First-principles data

## SrCaZrTiO6 (space group Pmm2)
PBEsol results
V/N: 13.1 Å3/atom